According to revTPSS, the (110) facet of Si (7.7-Å-thick slab passivated with hydrogen) has an ionization potential of 4.83 eV.
According to HSE, the neutral point defect V(Br) in a sheet of TiPBr (36-atom supercell) (remark: doubtful: the step to a band edge, which was taken from another method's bands, may not hold here) has an ionization potential of 4.70 eV.
At the GGA-PBEsol level, the (11-20) facet of CaMgS2 [R-3m] (film thickness 3.8 Å) shows an ionization potential of 5.07 eV.
According to rev-vdW-DF2, an ultrathin sheet of CdCl2 [R-3m] (2L) has an ionization potential of 8.12 eV.
At the r²SCAN level, the (010) surface of SnGe2SeTe2 [Cm] (10.4 Å film) shows an ionization potential of 4.65 eV.
According to GGA-PBE, a slab cut parallel to the (0001) plane of Rb3Bi (approx. thickness 12 Å, Cs instead of the outermost Rb) has an ionization potential of 1.94 eV.
According to HSE06@PBE, a sheet of In2TeSe [Cm] (1 layer) (remark: doubtful) has an ionization potential of 6.08 eV.
At the HSE06@PBE level, the (010) facet of Li2TaNbO6 [Amm2] (film thickness 9.8 Å) shows an ionization potential of 8.77 eV.
According to r²SCAN, the (11-20) surface of InGaAsSb [P3m1] (10.7 Å film) has an ionization potential of 5.01 eV.
According to GGA-PBEsol, the (0001) facet of low quartz (SiO2) (film thickness 5.5 Å) has an ionization potential of 8.25 eV. Experiment gives SiO2 (amorphous) an ionisation energy of 9.4 eV.
At the rev-vdW-DF2 level, an ultrathin sheet of Bi3SbS2Te4 [Cm] (2L) (remark: doubtful) shows an ionization potential of 5.10 eV.
At the HSE06@PBE level, the (001) facet of GaNbO4 [C2/m] (film thickness 12.6 Å) shows an ionization potential of 8.10 eV.